Calculated properties

## a-SiO2 with a surface fluorine concentration of 4.1 at./nm², etch step (*O)3SiF + CH3F(g) → (*O)2SiF2 + *OCH3 (CH3F breaking the Si-O back bond), attack on the 1.61 Å bond of the Si with pre-reaction bonds to F (1.56 Å) and O (1.61, 1.62, 1.64 Å), in a cell of 1.45 nm²
RPBE//r2SCAN+rVV10 results
remark: r2SCAN+rVV10 missed its lab check on barriers; one patch of a glass that a learned potential made; one site of one small amorphous model; other bonds change too; the surface is metastable, as it has a lower form
E_act (adsorbed reactants → TS): 2.74 eV
transition-state energy relative to the separated reactants: 2.95 eV
reverse activation energy: 1.46 eV
overall activation barrier ΔE‡ (largest uphill difference between any state and a subsequent one): 2.95 eV

## H/Si(110) surface, H-covered everywhere but the reaction site, reaction Si3H8(g) → SiH(SiH3)2* + H* (dissociative adsorption) at two top atoms that face each other across a trough (bare Si and bare Si), A = 1.25 nm² per surface cell
RPBE//r2SCAN+rVV10 results
remark: r2SCAN+rVV10 missed its lab check on barriers; the saddle may be that of another motion
barrier height referenced to the adsorbed state: 0.01 eV
transition-state energy relative to the separated reactants: 0.40 eV
reverse activation energy: 2.10 eV
Ea,overall (largest energy increase from any state to a later one): 0.40 eV

## Ge(100)-(2×1) surface with one OH and one H per dimer (all OH on the same side of the dimer row), etch step (*Ge)2(*GeH)Ge(OH) + HF(g) + H2O(g) → (*Ge)2GeF(OH) + *GeH2 + H2O(g) (HF breaking the Ge-Ge dimer bond, with H2O as the proton's relay), Ge centre, initial d(Ge–O) = 1.80 Å, d(Ge–Ge) = 2.44, 2.45, 2.51 Å, breaking the bond initially 2.51 Å long, 1.28 nm² cell
rev-vdW-DF2//r2SCAN+rVV10 results
remark: r2SCAN+rVV10 missed its lab check on barriers; a higher saddle may lie on the way
E_act (adsorbed reactants → TS): 1.95 eV
transition-state energy relative to the separated reactants: 0.41 eV
activation energy of the reverse reaction starting from the adsorbed products: 1.44 eV

## β-Si3N4(0001) with a mixed termination of 6.0 NH and 6.0 Cl per nm², etch step (*N)2(*NH)SiCl + HF(g) + NH3(g) → (*N)2SiClF + *NH2 + NH3(g) (HF breaking the Si-N back bond (to *NH), with NH3 as the proton's relay), simulation cell of 1.50 nm²
RPBE//r2SCAN+rVV10 results
remark: r2SCAN+rVV10 missed its lab check on barriers; other bonds change too; the path runs on past a lower adduct; the saddle may be that of another motion
activation barrier from an intermediate: 2.87 eV
transition-state energy relative to the separated reactants: 2.00 eV
reverse barrier from an intermediate: 1.79 eV
effective activation energy Ea,eff (largest rise from any state to any subsequent state, desorption included): 2.87 eV

## amorphous InGaZnO4 with 6.9 OH per nm², reaction O-H* + O-Ta(NtBu)(NEt2)2* → (O)2Ta(NtBu)(NEt2)* + HNEt2 (later ligand exchange; following O-H* + Ta(NtBu)(NEt2)3 → O-Ta(NtBu)(NEt2)2* + HNEt2; the grafted Ta is bonded to two O of the surface), 1.16 nm² cell
HSE06-D3(BJ)//r2SCAN+rVV10 results
remark: r2SCAN+rVV10 missed its lab check on barriers; a higher saddle may lie on the way; a lower path may exist; one patch of a glass that a learned potential made
activation energy Ea: 0.99 eV
reverse reaction barrier relative to the adsorbed product state: 0.11 eV
Ea,overall incl. desorption (largest energy increase from any state to a later one): 1.24 eV

## bare m-HfO2(-111), reaction SiH3(NiPr2) → SiH3* + NiPr2* (dissociative adsorption), in-plane supercell area of 1.31 nm²
HSE06-D3(BJ)//r2SCAN+rVV10 results
remark: r2SCAN+rVV10 missed its lab check on barriers; a higher saddle may lie on the way
E_act (adsorbed reactants → TS): 0.08 eV
transition-state energy relative to the separated reactants: -1.55 eV
reverse activation energy: 0.02 eV
overall ΔE‡ (greatest rise from any state to any that follows it): 0.08 eV

## (2×1) Si0.5Ge0.5(100) with one chlorine atom chemisorbed on each atom of the surface dimers, etch step (*Ge)(*Si)GeCl2 + HCl(g) → (*Ge)GeCl3 + *SiH (HCl breaking the Ge-Si back bond; once the site has reacted with 1 HCl), the Ge atom with initial neighbours Cl 2.17 Å, Cl 2.18 Å, Si 2.41 Å, Ge 2.45 Å, cleaving its 2.41 Å bond, 1.22 nm² slab cell
HSE06-D3(BJ)//r2SCAN+rVV10 results
remark: r2SCAN+rVV10 missed its lab check on barriers; a lower path may exist; includes the strain of a crowded layer; one random arrangement of the alloy
E_act (adsorbed reactants → TS): 1.96 eV
transition-state energy relative to the separated reactants: 1.76 eV
reverse activation energy: 2.02 eV
overall activation barrier ΔE‡ (largest uphill difference between any state and a subsequent one): 1.96 eV